First-principles data

orthorhombic InCr3O4Cl4 (Pmm2) / r2SCAN+rVV10 (remark: doubtful: it includes the strain energy of another functional's geometry) / E_form: -1.94 eV per atom